adsorbate-free anatase TiO₂(101), reaction Ti(NMe2)3* → Ti(NMe2)2* + NMe2* (further dissociation; following Ti(NMe2)4 → Ti(NMe2)3* + NMe2*; the grafted Ti is bonded to three O of the surface), 1.16 nm² supercell / HSE06-D3(BJ)//r2SCAN+rVV10 (remark: not checked against measurements) / activation barrier: 1.56 eV / reverse barrier: 0.34 eV
Ta2N in P-31m, Zr migration by the vacancy mechanism, on Ta's site, paired with a vacancy of Ta / PBEsol on r2SCAN geometries (remark: not checked against measurements) / solute-vacancy binding energy (positive if they attract): 0.04 eV
Ge(110):H, reaction GaCH3(g) + H* → GaH(CH3)* (insertion in a surface bond) at a surface Ge atom, 1.36 nm² surface cell / r2SCAN+rVV10 (remark: not checked against measurements) / activation barrier (from the adsorbed state): 0.38 eV / transition-state energy (relative to the separated reactants): -0.01 eV / reverse barrier: 1.57 eV / overall barrier (largest rise from any state to a later one): 0.38 eV
an extra Ta atom in hydrogenated amorphous silicon nitride (SiN:H) with 20% H, charge 0, mean over cells' lowest sites / r2SCAN meta-GGA (remark: not checked against measurements; the glass is a bond-switching model; the glass settled further in some cells) / solution energy (against bulk Ta): 1.73 eV / solution energy (against a free Ta atom): -6.19 eV
aqueous [Cr(CH3N5)(OH)2(H2O)3]⁺, octahedral, quartet, ligand bound by 1 ring N, protonated at ring N; ligand, in any protonation state: 5-aminotetrazolate / ωB97M-V/SMD//B3LYP-D4 with no outer waters / Wiberg bond order from Cr to the ligand's ring N: 0.38 / lowest Wiberg bond order from Cr to hydroxide: 0.60 / highest Wiberg bond order from Cr to hydroxide: 0.64 / lowest Wiberg bond order from Cr to water: 0.23 / highest Wiberg bond order from Cr to water: 0.27
layered hexagonal (held flat) GaN with Ca on 8.33% of the cation sites and Nb on 4.17% of the cation sites, stress-free, one quasi-random Ga42Ca4Nb2N48 cell / r2SCAN+rVV10 / volume per cation site: 23.07 Å³ / c/a ratio: 1.387
the gas-phase dissociative electron attachment e⁻ + CrO2(NMe2)2 → CrO(NMe2)2⁻ + O / B2GP-PLYP-D3(BJ)//ωB97X-D3(BJ) (remark: not checked against measurements; the double hybrid and the other functionals disagree) / thermochemical threshold energy at 0 K: 5.84 eV
amorphous InGaZnO4 with 6.9 OH per nm², band of the O-H stretch of hydrogen-bonded OH bonded to Ga and In (one mode per cell) at the reacting site after the step O-H* + TiCl4 → O-TiCl3* + HCl, 1.2 nm² cell / rev-vdW-DF2 (remark: one small patch, and a learned potential made the glass; the product may have lower forms) / mean length of the stretching bonds: 0.985 Å
SiO₂ on (001)-oriented Si with 1.5% compressive biaxial strain applied, Si atom (bonded to 1 O at 1.62 Å and 3 Si at 2.30 to 2.31 Å; bonded to the added O; 7.4 Å into the Si from the interface) at interstitial O (charge 0; 8.1 Å into the Si from the interface) in a stack / PBEsol ΔSCF on HSE06 geometries (remark: atoms' shifts narrowly missed their lab check; one small model of the interface; the frozen core made Si's shifts 12% too large in test molecules) / core-level Si 2p binding-energy shift (relative to the mean line inside the Si without the defect): 0.42 eV / initial-state part of the Si 2p shift (relative to the mean line inside the Si without the defect): 0.14 eV / final-state (screening) part of the Si 2p shift (relative to the mean line inside the Si without the defect): 0.28 eV
β-Si3N4(0001) with 6.0 OH and 6.0 NH per nm², etch step (*N)2Si(OH)2 + H2O(g) + H2O(g) → (*N)Si(OH)3 + *NH + H2O(g) (H2O breaking the Si-N back bond, with a second H2O as the proton's relay; once the site has reacted with 1 H2O; the site also has a dative bond to *NH2), 1.50 nm² cell / HSE06-D3(BJ)//r2SCAN+rVV10 (remark: not checked against measurements; other bonds change too; the surface is metastable, as it has a lower form) / reaction energy (from the separated reactants to the separated products, at the best site found): -1.76 eV
amorphous 1:4:1 indium-gallium-zinc oxide, Ga atom (bonded to 4 O; 3.71 Å from the defect) at an O vacancy holding one H (charge +1; as H on metal; the missing O was bonded to 1 In, 2 Ga and 1 Zn; nearest metals Ga at 1.8 Å, In at 2.3 Å, Ga at 2.8 Å, Zn at 2.9 Å and Zn at 3.2 Å) / LAK on r2SCAN geometries (remark: such values missed their lab check; a learned potential made the glass) / quadrupole coupling C_Q of ⁷¹Ga: 33.0 MHz
BAs (F-43m) with Ge on 1.56% of the B sites (5.7×10²⁰ cm⁻³), periodic array of neutral dopants, at the undoped r2SCAN lattice, no spin-orbit coupling / LAK on r2SCAN geometries (remark: not checked against measurements) / Fermi level above the conduction band edge (undoped host with as many electrons in rigid bands): 0.193 eV / density of states at the Fermi level (undoped host with as many electrons in rigid bands): 4.7e+21 per eV per cm³
cation-terminated In₀.₅Ga₀.₅As(001) capped with Al₂O₃, As atom (bonded to 1 Si at 2.52 Å, 1 Ga at 2.59 Å and 2 In at 2.63 to 2.67 Å; bonded to the added Si; 1.9 Å into the In0.5Ga0.5As from the interface) at a Ga dangling bond (backed by two As and one O) with Si in place of the Ga (charge +1; spin moment 1 μB; 0.5 Å into the In0.5Ga0.5As from the interface) in a stack / HSE06 hybrid DFT (remark: one small model of the interface; the alloy is an ordered stand-in; the defect has rebonded away from its first site) / intrinsic-atomic-orbital (IAO) charge of As (ground state): -0.21 e
beta-gallium(III) oxide in C2/m, No. 12, O-site Br, charge +1, on the O site with 3 Ga at 1.84 to 1.94 Å, atom: O with 4 Ga at 1.89 to 2.08 Å, 3.0 Å from the defect / HSE06 ΔSCF on r2SCAN geometries (remark: such values missed their lab check) / core-level O 1s binding-energy shift (relative to the same site in the perfect crystal): 0.51 eV / core-level O 1s binding-energy shift (relative to the mean over O's sites in the perfect crystal): 0.61 eV
fluorinated monoclinic HfO2(-111), with 18.3 F per nm², reaction Hf* + 4 F* + 2 Htfac(g) → Hf vacancy + HfF2(tfac)2(g) + 2 HF(g) (tfac = trifluoroacetylacetonate) at a top Hf atom (originally bonded to 6 F; already out on the surface, 6.3 Å from its lattice site), in a rebuilt form of the surface, 1.31 nm² cell / rev-vdW-DF2//r2SCAN+rVV10 (remark: r2SCAN+rVV10 missed its lab check on which materials etch; the surface has many rebuilt forms, and lower ones may exist; the surface is metastable, as it has a lower form) / overall reaction energy per atom removed: 1.71 eV
amorphous In-Zn-O with In:Zn = 1:1, O atom (bonded to 1 In and 3 Zn; 3.05 Å from the defect) at an O vacancy holding one H (charge +1; as H on metal; the missing O was bonded to 1 In and 2 Zn; nearest metals Zn at 1.8 Å, In at 2.1 Å, Zn at 2.4 Å, Zn at 3.4 Å and Zn at 3.5 Å) / HSE06 on r2SCAN geometries (remark: such values missed their lab check; a learned potential made the glass; the structure isn't a minimum in HSE06) / quadrupole coupling C_Q of ¹⁷O: -1.31 MHz
Si(100)-(2×1) bearing one H and one OH per dimer, with the OH groups lined up along one side of the row, etch step (*Si)2(*SiH)Si(OH) + HF(g) + HF(g) → (*Si)2(*SiH)SiF + HF(g) + H2O(g) (HF replacing OH, with a second HF as the proton's relay), 1.18 nm² surface cell / HSE06-D3(BJ)//r2SCAN+rVV10 (remark: r2SCAN+rVV10 missed its lab check on barriers; a barrierless path may exist; a higher saddle may lie on the way; the saddle covers only a later part of the step; the surface is metastable, as it has a lower form) / activation barrier (from the adsorbed state): 0.84 eV / overall barrier (largest rise from any state to a later one, desorption included): 1.07 eV
tantalum mononitride (TaN) in P6̄m2, No. 187, Ga diffusion by exchange with a vacancy, substituting for N, as a complex with a vacant N site / optB86b-vdW on r2SCAN geometries (remark: not checked against measurements; may not be converged with the cell's size) / solute-vacancy binding energy (positive if they attract): 0.78 eV
rutile SnO2 in P42/mnm, Tc on Sn's site, net spin 1 μB at charge +2 and 2 μB at charge +1 / DD-r2SCAN / mass-weighted displacement ΔQ between the charge states (+2/+1): 1.43 amu^½ Å / largest displacement of an atom between the charge states (+2/+1): 0.08 Å
reaction 1/2 [RhCl(CO)2]2(g) + 1/12 B2H6(g) → Rh(s) + 1/6 BCl3(g) + 2 CO(g) + 1/2 HCl(g) / RPBE//rev-vdW-DF2 (remark: this method missed its lab check, putting depositions too far uphill) / electronic reaction energy: 1.51 eV / reaction free energy with each gas at 1 bar (200 °C): -0.01 eV / reaction free energy with each gas at 1 bar (300 °C): -0.29 eV / reaction free energy with each gas at 1 bar (400 °C): -0.57 eV
3C-silicon carbide in F4̄3m, No. 216, C-site Br, charge state +1 / PBEsol (partly with r2SCAN force constants) + T-matrix (remark: not checked against measurements; the defect's scattering is probably a little low; a charged defect's resonance can depend on the cell's size; from a small supercell, whose images affect the defect strongly) / lowest resonant phonon-scattering frequency (sharp or broad, from the scattering phase shifts): 4.2 THz
wurtzite aluminum nitride in P6₃mc, No. 186, Li–Zn complex (Li_{Al}–Zn_{Al}), charge -1, spin 1, about Cs symmetry, nucleus: Li with 4 N at 1.92 to 2.23 Å, part of the defect, 2.23 Å from the atom with the most spin / DD-PBE0 on HSE06 geometries / isotropic ⁷Li hyperfine coupling a: -2.27 MHz / axial ⁷Li hyperfine coupling b (A∥ = a + 2b): -1.74 MHz / quadrupole coupling eQVzz/h of ⁷Li: 0.37 MHz / net spin on the atom (in its Voronoi cell): 0.071 electrons
ordered Ga₀.₈₇₅Al₀.₁₂₅As in F4̄3m, No. 216, Al-site P, alloy with an ordered atomic arrangement / DD-RSH-CAM (remark: a charge may not be stable) / lowest stable charge: -1 e
Sc₂O₃ with an amorphous structure, one H2 molecule / transition-state theory on rev-vdW-DF2 on r2SCAN+rVV10 geometries (remark: not checked against measurements; a learned potential made the glass; for the intact gas, which may also react with the glass; uncertain by an order of magnitude or more; a real film may be far more permeable; in some cells the top is approximate, as no saddle converged, or a lower path may be missing) / log10 of the permeability in mol/(m s Pa) (dilute gas, 25 °C, median over 5 cells): -50.2 / log10 of the permeability in mol/(m s Pa) (dilute gas, 200 °C, median over 5 cells): -36.8 / log10 of the permeability in mol/(m s Pa) (dilute gas, 400 °C, median over 5 cells): -30.0
PdSi in Pnma, free-standing 1.38 nm thick (010) film, 8 atomic layers / r2SCAN meta-GGA / relaxed interlayer spacing (layers 1 and 2 from the top): 1.564 Å / relaxed interlayer spacing (layers 2 and 3 from the top): 1.731 Å / relaxed interlayer spacing (layers 3 and 4 from the top): 1.710 Å
diamond (carbon), Sn-vacancy complex (Sn_{C}–Vac_{C}), charge -1, spin 1/2, about C2h symmetry, nucleus: C with 3 C at 1.51 Å and 1 Sn at 2.08 Å, 2.84 Å from the atom with the most spin, mean of 2 alike / PBEsol on HSE06 geometries (remark: not a gapped ground state in this method) / isotropic ¹³C hyperfine coupling a: 15.6 MHz / axial ¹³C hyperfine coupling b (A∥ = a + 2b): 6.57 MHz / net spin on the atom (in its Voronoi cell): 0.057 electrons
InP (F-43m) with 6.25% of the P atoms replaced by Sb (1.2×10²¹ cm⁻³), neutral dopants in a periodic supercell, lattice constants fixed at the undoped r2SCAN+rVV10 values, without SOC / r2SCAN meta-GGA (remark: not checked against measurements) / dopant scattering potential for electrons (rms matrix element times cell volume, between states 1.07 Å⁻¹ apart and 0.81 eV from the band edge): 46 eV Å³
alpha-arsenic tritelluride, As-site Ag, Wyckoff letter i, multiplicity 4, bonded to 6 Te, mean bond length 2.87 Å / HSE06 hybrid DFT (remark: this charge state isn't settled) / distance from the Ag atom to its nearest neighbour, Te (charge +1): 2.66 Å / displacement of the Ag atom from the lattice site (charge +1): 0.11 Å / distance from the Ag atom to its nearest neighbour, Te (charge -2): 2.79 Å / displacement of the Ag atom from the lattice site (charge -2): 0.18 Å
amorphous In-Ga oxide (In:Ga = 2:1), O atom (bonded to 4 In at 2.05 to 2.32 Å), defect-free, quenched sample 6 / r2SCAN meta-GGA (remark: such values missed their lab check; a learned potential made the glass) / quadrupole coupling C_Q of ¹⁷O: 1.96 MHz / field-gradient asymmetry η: 0.29
reactant complex of the gas-phase abstraction Ir(Me-amd)(CO)2 + O → Ir(CH3NC(CH3)NCH2)(CO)2 + OH, triplet; Me-amd: N,N'-dimethylacetamidinate / ωB97X-D3(BJ) / entropy at 298 K and 1 bar relative to the separated reactants: -130.1 J/(mol K) / Ir-O distance (additional bond between the two reactants): 2.05 Å / Ir-O Mayer bond order (additional bond between the two reactants): 0.78 / total Hirshfeld charge on the first reactant's atoms: 0.30 e / net spin population on the first reactant's atoms: 0.84
α-Al2O3 in R-3c, Si on Al's site next to Zr on Al's site, charge +1, spin 1/2, about C1 symmetry, nucleus: Al with 6 O at 1.84 to 1.98 Å, 3.66 Å from the atom with the most spin / r2SCAN on HSE06 geometries (remark: this charge is never the stable one) / net spin on the atom (in its Voronoi cell): 0.003 electrons
the gas-phase protolysis Zr(NH2)2Cl2 + NH3 → Zr(NH2)3Cl + HCl / ωB97M-V//ωB97X-D3(BJ) (remark: this method missed its lab check on transition metals' reaction enthalpies) / reaction enthalpy at 298 K: 92.6 kJ/mol / Gibbs energy of reaction at 100 °C and 1 bar: 95.3 kJ/mol / Gibbs energy of reaction at 200 °C and 1 bar: 95.3 kJ/mol / Gibbs energy of reaction at 300 °C and 1 bar: 95.1 kJ/mol / Gibbs energy of reaction at 400 °C and 1 bar: 94.7 kJ/mol